Calculated properties

Crystal	Case	Theory	Result
gas-phase reaction MoO2Br2 + Si(NH2)4 → MoO2(NH2)Br + SiBr(NH2)3	second reactant: a molecular model of an amino group; surface modeled: silicon nitride	ωB97X-D3(BJ)	newly formed Mo–N bond distance in product 1 1.91 Å; Mo–N Mayer bond order in the first product (new bond) 1.11; partial atomic charge (Hirshfeld) on Mo in product 1 0.88 e; Si-Br distance (new bond, second product) 2.24 Å; Mayer bond index for the Si-Br bond formed in the second product 1.05; Hirshfeld charge on Si in the second product 0.43 e
the gas-phase protolysis Mo(CH2CHCH2)Cp(CO)2 + HN(CH3)2 → Mo(N(CH3)2)Cp(CO)2 + CH3CHCH2	-	ωB97X-D3(BJ)	newly formed Mo–N bond distance in product 1 1.95 Å; Mo–N Mayer bond order in the first product (new bond) 0.90; partial atomic charge (Hirshfeld) on Mo in product 1 0.40 e; H-C distance (new bond, second product) 1.10 Å; Mayer bond index for the H-C bond formed in the second product 0.96
encounter complex of the gas-phase protolysis Mo(N(CH3)2)4 + N2H4 → Mo(N(CH3)2)3(NH2NH) + HN(CH3)2	singlet state	ωB97X-D3(BJ)	d(Mo–N) for the bond broken by the reaction 1.98 Å; MBO of the Mo–N bond that breaks in the reaction 0.84; d(H–N) for the bond broken by the reaction 1.02 Å; MBO of the H–N bond that breaks in the reaction 0.97; Mo-N internuclear distance for the bond formed in going from reactants to products 2.44 Å; Mayer bond index of the Mo-N bond that the reaction creates 0.34
protonolysis reaction MoBr4(g) + N2H4(g) → Mo(NH2NH)Br3(g) + HBr(g)	-	ωB97X-D3(BJ)	newly formed Mo–N bond distance in product 1 1.91 Å; Mo–N Mayer bond order in the first product (new bond) 1.48; partial atomic charge (Hirshfeld) on Mo in product 1 0.53 e; H-Br distance (new bond, second product) 1.42 Å; Mayer bond index for the H-Br bond formed in the second product 0.99
the transition state of the gas-phase reaction Mo(N(CH3)2)4 + cyclo[OSiH2OSiH2] → Mo(OSiH2OSiH2N(CH3)2)(N(CH3)2)3	singlet path, step 2 of 2; second reactant: a molecular model of a siloxane ring of two Si; surface modeled: silica	ωB97X-D3(BJ)	d(Mo–N) for the bond broken by the reaction 2.22 Å; MBO of the Mo–N bond that breaks in the reaction 0.43; d(Si–O) for the bond broken by the reaction 2.15 Å; MBO of the Si–O bond that breaks in the reaction 0.36; Mo-O internuclear distance for the bond formed in going from reactants to products 2.19 Å; Mayer bond index of the Mo-O bond that the reaction creates 0.31